AgBO2 (space group C2/c), (100) surface, 8.7 Å film / r²SCAN / E_vac − E_VBM: 6.29 eV
Al2Cu2NiIrTi2 (space group No. 115), substitutional zinc impurity at the copper site (site 1 of 2), site fraction 1/8 / r²SCAN / electronic density of states near the Fermi level (within about 0.4 eV): 0.517 states/eV per atom
TaSnSe4 (space group C2/m) / r²SCAN / electronic density of states near the Fermi level (within about 0.2 eV): 0.384 states/eV per atom
RuYP (space group No. 189), neutral phosphorus monovacancy (next to 3 Ru and 6 Y), 27-atom supercell, elemental reference states / PBEsol / formation energy E_f: 4.48 eV
Mo4VSi3, (101)-cut slab, around 11 Å in thickness, indices relative to the ordered structure's axes / PBEsol / work function Φ: 4.44 eV
tetragonal strontium hafnate, substitutional magnesium impurity at the hafnium site, site fraction 1/8 / TM / total spin moment per cell: 2 μ_B / maximum atom-resolved spin moment: 0.193 μ_B
Co4Rh3(11-20) surface (space group No. 160), 3.9 Å thick layer / MACE-MPA-0 (machine-learned potential) / E_surf: 2.28 J m⁻²
GaPdSc(11-20) surface (space group No. 187), 8.7 Å thick layer / HSE06 (remark: doubtful: it includes the strain energy of another functional's geometry) / E_surf: 1.60 J m⁻²
Mg3PtAu2 (space group P4/mmm), (110) surface, 11.2 Å film / r2SCAN+SOC (remark: doubtful: it includes the strain energy of another functional's geometry) / E_surf: 1.06 J m⁻²
LiBrF4 (space group I-4), neutral Br interstitial, 48-atom cell / LDA (remark: doubtful) / total spin moment per cell: 0.334 μ_B / maximum atom-resolved spin moment: 0.142 μ_B
AlGa3Zn4Ca2 (space group No. 21), substitutional indium impurity at the gallium site (5-fold site), site fraction 1/9 / PET-MAD-S 1.6 (machine-learned potential) / energy of substitution: 0.36 eV
Fe2Cd25S27 (space group No. 160), two widely spaced dopants / r²SCAN (remark: doubtful: the reference from which the result counts may be unsound) / E_int of the pair (< 0 for attraction): -0.177 eV
TiHf3S8 (space group No. 166), two-dimensional (2D) nanosheet, thickness of 2 layers / r2SCAN+SOC / E_vac − E_VBM: 6.44 eV
Ni3In2Se2 (space group R-3m), S substituting for Se, 1 in 8 / HSE06 / energy of substitution: -0.36 eV
In7P4Sb3 (space group No. 1), neutral antisite antimony on the phosphorus sublattice (site 4 of 4), 28-atom simulation cell / HSE06 / calculated widest DOS gap near the Fermi level E_F: 0.533 eV / calculated highest occupied to lowest unoccupied eigenvalue gap: 0.533 eV
Al2CuNi2Ti(010) surface (space group No. 38), 6.3 Å thick layer / HISS / electronic density of states near the Fermi level (within about 0.2 eV): 0.387 states/eV per atom
Al7Ni3CoRh3 (space group No. 1), neutral antisite cobalt on the nickel sublattice (next to 8 Al, 2 Co and 4 Rh), 28-atom simulation cell / optB88-vdW / electronic density of states near the Fermi level (within about 0.4 eV): 0.477 states/eV per atom
HgCs2F5 (space group No. 123), substitutional aluminum impurity at the mercury site, site fraction 1/4 / r²SCAN / unit cell dimension a: 6.436 Å / c-axis lattice parameter: 4.404 Å / doped-site bond distance d_avg, averaged over the 6 nearest neighbours: 1.827 Å / atomic volume change ΔΩ/Ω_0: -2.355 %
B2 cobalt aluminide / PBEsol / unit cell dimension a: 2.823 Å [measured: a = 2.86 Å (CsCl type)]
B4 zinc oxide, substitutional selenium impurity at the zinc site, site fraction 1/18 / HSE06 / energy of substitution: 5.13 eV
NiPd2Co2 (space group No. 160) / HSE06 / calculated band-gap energy: 0.00 eV
Al8Ir2Ge(010) surface (space group No. 12), 7.1 Å thick layer / HSE06 / electronic density of states near the Fermi level (within about 0.2 eV): 0.314 states/eV per atom
CrTa5C6 (space group No. 2), neutral carbon monovacancy (next to 1 Cr and 5 Ta), 36-atom simulation cell / r²SCAN / electronic density of states near the Fermi level (within about 0.4 eV): 0.301 states/eV per atom / spin polarization near the Fermi level: 7.10 % / total spin moment per cell: 6.725 μ_B / maximum atom-resolved spin moment: 2.369 μ_B
gadolinium phosphide, (001)-cut slab, t ≈ 8 Å, outermost Gd atoms replaced with La / PBEsol / mean nearest-neighbour distance: 2.827 Å / thickness t measured between outermost atomic centres: 5.791 Å / distance from a substituted site to the nearest host atom in the film: 2.828 Å